At the PBEsol level, polar orthorhombic (Pca21) HfO2 with Ca on 6.25% of the cation sites and Nb on 12.5% of the cation sites (stress-free, one quasi-random Hf26Nb4Ca2O64 cell, single domain, axis 1 the long one and 3 along the polarization as counted from fluorite) (remark: not checked against measurements; linear only in small strains) shows a piezo coefficient d33 of -1.4 pm/V, a piezo coefficient d31 of -3.7 pm/V, a piezo coefficient d32 of -2.1 pm/V, a piezo coefficient d15 of -1.8 pm/V, a piezo coefficient d24 of 13.6 pm/V and a film piezoelectric modulus d33,f under substrate clamping, along c of -3.22 pm/V. According to LAK on r2SCAN geometries, an In atom (bonded to 6 O; 3.88 Å from the defect) at an O vacancy holding two H (charge +2; as one H on metal and a hydroxyl; the missing O was bonded to 1 In and 2 Zn; nearest metals Zn at 1.9 Å, Zn at 2.0 Å, In at 2.1 Å, In at 3.3 Å and Ga at 3.4 Å) in non-crystalline In–Ga–Zn oxide with [In]:[Ga]:[Zn] = 3:1:2 (remark: such values missed their lab check, which had only other elements; a learned potential made the glass) has a ¹¹⁵In nuclear quadrupole coupling constant (C_Q) of -111 MHz. At the HSE06 level, the point defect Cu$_\text{Y}$ in cubic Y$_{2}$O$_{3}$ [#206] (charge -1, spin 1/2, on the Y site with 6 O at a mean 2.28 Å, about C1 symmetry, nucleus: O with 1 Cu at 2.05 Å and 3 Y at 2.24 to 2.33 Å, 2.05 Å from the atom with the most spin) shows an oxygen-17 hyperfine interaction tensor eigenvalue closest to zero of -11.5 MHz, a ¹⁷O principal hyperfine coupling constant (middle by magnitude) of -11.6 MHz, a largest-magnitude principal value of the ¹⁷O hyperfine tensor of -34.9 MHz and a core spin-polarisation contribution to A$_{iso}$(¹⁷O) of 5.66 MHz. At the r2SCAN+rVV10 level, one triplet O2 molecule in glassy TiSi$_{2}$O$_{6}$ (site of lowest insertion energy in one supercell, nearest atom of the unperturbed glass 3.11 Å from its center, tightest contact O–O 3.11 Å, thermal motion neglected) (remark: a learned potential made the glass; the search can miss sites where the gas takes an electron or reacts) shows a net charge of the molecule from Bader analysis of -0.01 e, an integrated spin density on the molecule divided by the free-molecule value of 0.99, a bond length r of the molecule of 1.224 angstrom, a largest single-atom displacement of the glass network of 0.02 angstrom and a deformation energy of the glass of 0.00 eV. At the RPBE//r2SCAN+rVV10 level, the etch reaction AgCl(s) + HCOOH(g) → Ag(HCOO)(g) + HCl(g) of bulk AgCl crystal [Fm-3m] (remark: only r2SCAN+rVV10 has a lab check's verdict) shows an overall reaction energy per removed atom of 1.66 eV. At the HSE06 on r2SCAN geometries level, an In atom (bonded to 5 O at 2.09 to 2.19 Å) in non-crystalline In–Ga–Zn oxide with [In]:[Ga]:[Zn] = 2:1:3 (defect-free quenched configuration #5) (remark: such values missed their lab check, which had only other elements; a learned potential made the glass) shows a ¹¹⁵In nuclear quadrupole coupling constant (C_Q) of 303 MHz. At the TASK on r2SCAN geometries level, GaP (F-43m) with Be on 1.56% of the Ga sites (3.9×10²⁰ cm⁻³) (periodic array of neutral dopants, at the undoped r2SCAN lattice, no spin-orbit coupling) (remark: the same calculation in HSE06 missed its lab check) shows a calculated Δ(E$_{C}$ − E$_{V}$) of the pristine host with the same density p of jellium-compensated holes of 0.012 eV, a hole optical effective mass (undoped host, same hole concentration, jellium background) of 0.424 m_0 and an unscreened plasma energy of the pristine host with as many holes and a uniform compensating background charge of 1.12 eV. At the rev-vdW-DF2 with HSE06 band edges level, the point defect Co$_\text{Ta}$ in B-Ta$_{2}$O$_{5}$ (using elemental reference phases for the atomic chemical potentials) (remark: not checked against measurements) shows an E$_{form}$ (E$_{F}$ at midgap) of 8.46 eV and a lowest-formation-energy charge state at midgap of -2 e. According to rev-vdW-DF2, the detachment of a ligand from Rh(acac)3* to form Rh(acac)2* and acac* on the (100) facet of rhodium (acac: acetylacetonate) (remark: DFT didn't follow the whole path) has a stretched Rh-O bond length in the TS geometry (bond breaking) of 2.06 angstrom, a ν‡ (magnitude of the imaginary frequency, fixed slab) of 83 cm-1, a net adsorbate charge at the transition state from Bader analysis of -0.77 e and a zero-point energy contribution to the forward activation barrier of -0.06 eV. According to HSE06-D3(BJ)//r2SCAN+rVV10 with a ωB97M-V cluster correction, the reaction O-H* + Zr(NMe2)4 → O-Zr(NMe2)3* + HNMe2 (first ligand exchange) on amorphous SiO2 with 4.1 OH per nm² (1.45 nm² cell) (remark: r2SCAN+rVV10 missed its lab check on barriers; a higher saddle may lie on the way; a lower path may exist; one patch of a glass that a learned potential made; other bonds change too; the saddle covers only a later part of the step; the saddle covers only part of the step) has an activation barrier for the reverse reaction, starting from the adsorbed products of 0.21 eV. At the RPBE level, N diffusion along the Σ5 (001) twist grain boundary in fcc Ir (remark: the same calculation in r2SCAN missed its lab check) shows a segregation energy relative to the most stable site in bulk Ir (negative = favourable) of -1.48 eV. According to HSE06, the point defect Rh$_\text{Ga}$ in zinc-blende GaAs (net spin moment: 2 μB for charge 0, 3 μB for charge -1) (remark: the spin is unsure) has a mass-weighted structural difference ΔQ = (Σ m$_{i}$ ΔR_i²)^½ between charge states 0 and -1 of 2.50 amu^½ Å and a largest atom displacement on changing charge state, 0/-1 of 0.11 angstrom. At the HSE06 on r2SCAN geometries level, a Zn atom (bonded to 4 O; 3.93 Å from the defect) at interstitial H (charge +1; as a hydroxyl; nearest metals Zn at 2.4 Å, Zn at 2.5 Å, Zn at 2.6 Å, Zn at 2.8 Å and Zn at 2.8 Å) in amorphous gallium-zinc oxide (1:5 Ga:Zn) (remark: such values missed their lab check; a learned potential made the glass) shows a ⁶⁷Zn quadrupolar coupling constant C_Q of 22.9 MHz. According to r2SCAN ΔSCF on r2SCAN+rVV10 geometries, a Cl atom (bonded to B, and to Hf of the surface; Cl-B 1.97 Å, Cl-surface Hf 2.62 Å) of intact adsorbed BCl3 on a-HfO$_{2}$ (6.7 F/nm²) (surface coverage 0.84 nm⁻²) (remark: not checked against measurements; one small patch, and a learned potential made the glass; the surface is metastable, as it has a lower form) has a ΔBE(Cl 2p3/2) vs. Cl bonded to B in BCl$_{3}$(g) of -1.78 eV, an initial-state contribution to the Cl 2p3/2 core-level shift relative to Cl bonded to B in gas-phase BCl$_{3}$ of -0.17 eV and a final-state effect on the Cl 2p3/2 core-electron binding energy shift from Cl bonded to B in gaseous BCl$_{3}$ of -1.61 eV. At the HSE06 on r2SCAN geometries level, an O atom (bonded to 2 In and 2 Ga at 1.94 to 2.25 Å) in amorphous indium-gallium oxide (1:1 In:Ga) (defect-free quenched configuration #8) (remark: such values missed their lab check; a learned potential made the glass; the sign means little, as η is near 1) shows a ¹⁷O quadrupole coupling constant (C_Q) of 2.63 MHz. At the PBEsol level, Li-Ta co-doped wurtzite GaN with 8.33% Li and 8.33% Ta on the cation sites (stress-free, single Ga$_{40}$Li$_{4}$Ta$_{4}$N$_{48}$ special quasirandom structure, collective polarization reversal through the hexagonal-BN-like intermediate) (remark: not checked against measurements) shows an energy barrier for polarization reversal of 254.3 meV per formula unit, an E$_{reversed}$ − E$_{initial}$ (dopants fixed in place) of -5.4 meV per formula unit and a spontaneous polarization P$_{s}$ (half the switched charge along c) of 122.2 μC/cm². According to rev-vdW-DF2 on r2SCAN+rVV10 geometries, the reaction W-O + HCl → W-Cl + H-O of one molecule with one W-O bond in glassy WO$_{3}$ (at one 1.7 Å bond picked for a low transition state, with the attacked W bonded to 5 O, and the leaving O to 1 W) (remark: not checked against measurements; a learned potential made the glass; its cells are open ones, with large voids; the search is unsure in glasses with a metal) has an energy of the pre-reaction complex relative to the gas-phase molecule and the bare glass of -0.32 eV. According to rev-vdW-DF2, the dissociation of adsorbed CH$_{2}$CH$_{2}$NH$_{2}$ into adsorbed CHCH$_{2}$NH$_{2}$ and H on the Co/Si-terminated CoSi$_{2}$(110) surface (remark: not checked against measurements) has an energy of reaction with all species adsorbed separately of 0.16 eV. At the harmonic transition-state theory on r2SCAN+rVV10//rev-vdW-DF2 level, the surface reaction SiHCl$_{3}$* → SiCl$_{3}$* + H* on silicon-terminated Mo$_{3}$Si(110) precovered with 3.0 CO/nm² (supercell area of 1.35 nm²) (remark: the same calculation in rev-vdW-DF2 missed its lab check on clean surfaces' barriers; may be too fast, as any rise to the separated fragments isn't counted) shows a lg(k$_{fwd}$/s⁻¹) at 200 °C of 11.4, a lg(k$_{fwd}$/s⁻¹) at 300 °C of 11.5 and a lg(k$_{fwd}$/s⁻¹) at 400 °C of 11.6. According to rev-vdW-DF2, the reaction Si3H8* → SiH3SiHSiH3* + H* on Si-terminated PtSi(011) (axes b < a < c) precovered with 3.8 CH3 per nm² (supercell area of 1.58 nm²) (remark: not checked against measurements) has an energy of reaction with all species adsorbed separately of -1.33 eV. At the ωB97M-V/SMD//B3LYP-D4 level, the second transition state in the aqueous cleavage of the Si-N bond of Si(SiH3)2(NH2)-NHSiH3 (a cluster model of silicon-rich nitride) by water (3 further explicit waters, in pure water, associative path; at this point: 2 H transfers) shows a WBI of the Si–N bond to the leaving group of 0.62, a central Si atomic charge (IAO) of 0.93 e and a q$_{IAO}$(leaving N) of -0.95 e. At the r2SCAN level, an O atom (bonded to 1 In and 2 Ga at 1.85 to 2.13 Å) (the highest in coupling of 3 such) in amorphous indium-gallium oxide (1:2 In:Ga) (defect-free quenched configuration #8) (remark: such values missed their lab check; a learned potential made the glass) shows a ¹⁷O quadrupole coupling constant (C_Q) of 5.98 MHz and a η (EFG) of 0.39. According to ωB97M-V/SMD//B3LYP-D4 with 12 explicit outer waters, [Pt(C$_{2}$H$_{4}$NO$_{2}$)(OH)(H$_{2}$O)]⁰(aq) (square planar, singlet, ligand bound by 1 amine N and 1 carboxyl O; ligand, in any protonation state: glycinate) has a sum of IAO charges on the outer-shell water molecules of -0.12 e. According to r2SCAN, an In atom (bonded to 6 O; 2.65 Å from the defect) at an O vacancy (charge +2; the missing O was bonded to 1 In, 1 Ga and 2 Zn; nearest metals Ga at 2.3 Å, Zn at 2.3 Å, Zn at 2.5 Å, In at 2.6 Å and Zn at 3.1 Å) in non-crystalline In–Ga–Zn oxide with [In]:[Ga]:[Zn] = 3:2:1 (remark: such values missed their lab check, which had only other elements; a learned potential made the glass) has a ¹¹⁵In nuclear quadrupole coupling constant (C_Q) of -210 MHz and a η (EFG) of 0.59.